First-principles data

With r²SCAN, we obtain for Al5P3As2 (R3m, #160) a volume of 21.5 Å³/atom. With r2SCAN+D3(BJ)+SOC, we obtain for bismuth selenobromide (P63mc, #186) ((0001) plane strained biaxially by +1.5%) a volume of 32.1 Å³/atom. With vdW-DF-cx, we obtain for BaSnN2 (P4/nmm, #129) a calculated band gap of 0.00 eV. Calculations on RbScZnBr6 (P312, #149) with GGA-PBEsol yield a volume of 33.8 Å³/atom. With SOGGA, we obtain for Cu4As (I4/m, #87) a formation energy of 0.01 eV/atom. Calculations on Y2CoZnC (P4/mmm, #123) with GGA-PBEsol yield a formation energy of -0.40 eV/atom. With SevenNet-l3i5 (machine-learned potential), we obtain for VZrCN (R-3m, #166) an elastic constant C44 of 160.8 GPa, a Poisson's ratio (Hill average) of 0.277, a longitudinal speed of sound in a polycrystal of 8.102 km/s, a transverse speed of sound in a polycrystal of 4.502 km/s and an elastic Debye temperature of 677.0 K. Calculations on Ga (Cmcm) (at 3 GPa) with GGA-PBEsol yield a density of states within about 0.2 eV of the Fermi level of 0.354 states/eV per atom and a mean Fermi velocity of 14.95 10⁵ m/s.